Computed values

DFT (r2SCAN) gives intermetallic Nb₅VMo₆ (#71) an imaginary part of the interband dielectric function at 0.5 eV of 63, an imaginary part of the interband dielectric function at 0.75 eV of 38, an imaginary part of the interband dielectric function at 1 eV of 30, an imaginary part of the interband dielectric function at 1.25 eV of 30, an imaginary part of the interband dielectric function at 1.5 eV of 28 and an imaginary part of the interband dielectric function at 2 eV of 22.

DFT (r2SCAN) predicts that the cobalt manganese selenide Co₂MnSe₄ (#12) has a local magnetic moment on Co of 0.54 μB and a local magnetic moment on Mn of 4.10 μB.

DFT (r2SCAN) gives GdSc₃(BO₃)₄ (#2) a local magnetic moment on Gd of 6.86 μB.

DFT (r2SCAN) gives intermetallic V₂Ni (#69) a wavelength of the reflectance dip of 460 nm and a R at the reflectance dip of 53 %.